DFT results

r²SCAN gives Ti3Pt2Zn [Pmma] a volume per atom of 15 Å³ per atom.